First-principles data

## A15 niobium-germanium (Pm-3n, No. 223), isolated Ga solute atom
r2SCAN results
remark: it replaces Ge
enthalpy of solution at saturation: 0.05 eV
relaxation volume ΔV_rel: 0.7 Å³ per solute atom

## V5SiC2 (I4/mcm), dilute Sr solute
r2SCAN results
remark: it replaces V
enthalpy of solution at saturation: 6.52 eV
relaxation volume ΔV_rel: 14.9 Å³ per solute atom

## zincblende mercury selenide (F-43m, No. 216), isolated Mn solute atom
r2SCAN+rVV10 results
remark: it replaces Hg
enthalpy of solution at saturation: 0.15 eV
relaxation volume ΔV_rel: -9.1 Å³ per solute atom
solute magnetic moment: 4.3 μ_B

## MgNi3B2 (P6422, No. 181), dilute substitutional O impurity at the B site
r2SCAN results
enthalpy of solution at saturation: 5.14 eV
relaxation volume ΔV_rel: 5.9 Å³ per solute atom

## Er2Ni2Al (Immm), dilute Si solute
r2SCAN results
remark: it replaces Al
enthalpy of solution at saturation: 0.09 eV
relaxation volume ΔV_rel: -5.0 Å³ per solute atom

## L12 Cu3Ag (Pm-3m), dilute Si solute
r2SCAN results
remark: it replaces Ag
enthalpy of solution at saturation: -0.06 eV
relaxation volume ΔV_rel: -5.0 Å³ per solute atom

## L10 NiCu, isolated Al solute atom
r2SCAN results
remark: it replaces Cu
enthalpy of solution at saturation: -0.06 eV
relaxation volume ΔV_rel: 1.3 Å³ per solute atom

## NiPdGe (P4/nmm, No. 129), isolated S solute atom
r2SCAN results
remark: it replaces Ge
enthalpy of solution at saturation: 0.96 eV
relaxation volume ΔV_rel: 0.4 Å³ per solute atom

## Hf3Al3C5 (P63/mmc, No. 194), isolated V solute atom
r2SCAN results
remark: it replaces Hf
enthalpy of solution at saturation: 1.04 eV
relaxation volume ΔV_rel: -4.5 Å³ per solute atom
solute magnetic moment: 1.3 μ_B

## Mg2CoIr5B2 (P4/mbm, No. 127), isolated Mo solute atom
r2SCAN results
remark: it replaces Co
enthalpy of solution at saturation: 0.40 eV
relaxation volume ΔV_rel: 4.5 Å³ per solute atom

## Nb3Si2 (P4/mbm), dilute Ga solute
r2SCAN results
remark: it replaces Si
enthalpy of solution at saturation: 0.28 eV
relaxation volume ΔV_rel: 2.2 Å³ per solute atom

## Y2Ir2O7 (Fd-3m), dilute Si solute
r2SCAN results
remark: it replaces Ir
enthalpy of solution at saturation: 1.59 eV
relaxation volume ΔV_rel: -8.6 Å³ per solute atom